Computed values

When tetragonal Al5As4Sb (I-4m2, tetragonal) (-1% uniaxial strain along [001]) is calculated with PBEsol+D3(BJ), the theoretical band gap is 1.1 eV.

When rhombohedral CsRb2Au3P2 (R-3m, rhombohedral) is calculated with r2SCAN, the static εr is 11.

We ran HSE12 on cubic CoCu7 (Fm-3m, cubic) (remark: not the ground state) and found that its density of states within about 0.2 eV of the Fermi energy is 0.225 states/eV per atom, its spin polarization around the Fermi energy is 3.27 % and its largest on-site spin moment is 2.065 μ_B.

When tetragonal Pd8Te (I4/mmm, tetragonal) is calculated with HSE06, the volume is 15 Å^3/atom.

When tetragonal V2Ir3Al (P4/mmm, tetragonal) is calculated with r2SCAN, the volume is 14 Å^3/atom.

When SrZnAs (C2/m) is calculated with HSE06, the lowest ω_opt(Γ) (< 0 if imaginary) is 90.09 1/cm.

We ran r2SCAN on rhombohedral InGa3N2As2 (R3m, rhombohedral) and found that its density of states within about 0.2 eV of the Fermi energy is 0.177 states/eV per atom.

We ran PET-OMat-S (machine-learned potential) on tetragonal CaAu2Sn2 (I4/mmm, tetragonal) and found that its formation energy from the elements is -0.4 eV/atom.

We ran r2SCANh on rhombohedral MgCaO2 (R-3m, rhombohedral) and found that its theoretical minimum direct band gap is 6.032 eV.

When orthorhombic Hf2ZnGa5 (Cmmm, orthorhombic) is calculated with HSE06, the density of states within about 0.4 eV of the Fermi energy is 0.343 states/eV per atom and the ω_max(Γ) of the simulation cell is 227.2 1/cm.

We ran r2SCAN on tetragonal NaLiIn2O4 (I-4, tetragonal) (remark: doubtful: two programs disagree under PBEsol) and found that its cell parameter along the c axis is 9.681 Å.

We ran PBEsol on Sb4Te4SeS3 (P1) and found that its G_VRH is 11.95 GPa, its Young's modulus (Voigt–Reuss–Hill average) is 30.53 GPa, its ω_max(Γ) of the simulation cell is 311.9 1/cm, its mixing energy relative to SbTeSe and SbTeS in the C2/m structure is 1.824 meV/atom, its isotropic Poisson ratio (VRH) is 0.278 and its polycrystalline longitudinal elastic wave velocity vl is 2.603 km/s.

We ran r2SCAN on BaSrCu2 (P4/mmm) (on the lattice of BaSrZn2) and found that its theoretical band gap is 0.0 eV.

When WFe3Si2 (P4/mmm) is calculated with r2SCAN, the lattice parameter a is 2.717 Å, the cell parameter along the c axis is 8.974 Å, the crystallographic density Dx is 10.21 g/cm³, the mean nearest-neighbour distance is 2.383 Å, the min. Fe–1NN distance is 2.326 Å and the maximum first-shell bond length around iron is 2.717 Å.

We ran r2SCAN on tetragonal BaAl2S4 (I422, tetragonal) and found that its lattice parameter a is 7.812 Å, its cell parameter along the c axis is 5.890 Å, its crystallographic density Dx is 2.952 g/cm³ and its mean nearest-neighbour distance is 2.407 Å.

We ran PBEsol on tetragonal CaPtTe (I41md, tetragonal) and found that its c33 is 160.0 GPa, its c44 is 8.32 GPa, its isotropic Poisson ratio (VRH) is 0.402, its polycrystalline longitudinal elastic wave velocity vl is 3.441 km/s, its polycrystalline shear wave velocity is 1.393 km/s and its θD from elastic constants is 161.9 K.

We ran LDA on VAu (Cmmm) and found that its density of states within about 0.2 eV of the Fermi energy is 1.198 states/eV per atom and its Fermi-surface average of vF is 2.458 10⁵ m/s.

We ran AM05 on cubic LaAlF6 (Fm-3m, cubic) (remark: without LO-TO splitting) and found that its top zone-centre optical mode is 613 1/cm.

We ran HSE06 on orthorhombic BaPdAgSnGe (Imm2, orthorhombic) and found that its volume is 24 Å^3/atom.

We ran r2SCAN on zinc-blende MgSe and found that its directionally averaged lattice thermal conductivity κL at room temperature is 27.38 W/(m·K) and its isotopically pure lattice thermal conductivity κ_pure at room temperature, averaged over x, y and z is 30.39 W/(m·K).

When rhombohedral CsRb2Au3As2 (R-3m, rhombohedral) is calculated with PBEsol, the bulk modulus is 23 GPa.

We ran PBEsol on orthorhombic Mo2AlNi (Cmmm, orthorhombic) (remark: doubtful) and found that its density of states within about 0.2 eV of the Fermi energy is 0.753 states/eV per atom.

When Ba2ZnF6 (P-3m1) is calculated with mBEEF, the formation energy from the elements is -3.6 eV/atom.

When ScAu4Zn3 (P4/mmm) is calculated with AM05, the formation energy from the elements is -0.4 eV/atom.

We ran GFN1-xTB (tight binding) on monoclinic SnSi3 (Cm, monoclinic) (+3% biaxial strain in the (001) plane) and found that its strain energy is 16.16 meV/atom and its mean in-plane normal stress in the tension-positive convention is 3.495 GPa.

We ran vdW-DF3-opt1 on cubic MgZrIrAl (F-43m, cubic) and found that its volume is 16 Å^3/atom.

We ran rVV10 on hexagonal MgHf4InN2 (P-6m2, hexagonal) and found that its volume is 17 Å^3/atom.

When orthorhombic RbCsMgBr3Cl (Imm2, orthorhombic) is calculated with TASK, the me* is 0.50 mₑ.

We ran r2SCAN+rVV10+SOC on orthorhombic Au3Ag (Pmm2, orthorhombic) and found that its density of states within about 0.2 eV of the Fermi energy is 0.302 states/eV per atom and its Fermi-surface average of vF is 11.23 10⁵ m/s.

When hexagonal BaNiO3 (P63mc, hexagonal) is calculated with optB88-vdW (remark: doubtful), the theoretical band gap is 1.0 eV.

When HfAuGa (F-43m) (+1% biaxial strain in the (001) plane) is calculated with PET-OMat-S (machine-learned potential), the volume is 21 Å^3/atom.

When zinc-blende HgSe is calculated with PBEsol, the crystallographic density Dx is 8.048 g/cm³, the mean nearest-neighbour distance is 2.656 Å, the lattice parameter a is 6.133 Å and the ⟨d⟩ from the Se site to its 4 NNs is 2.656 Å. In experiments on it, the density is 8.266 g/cm³ (tiemannite) and a = 6.086 Å (zincblende, 300 K).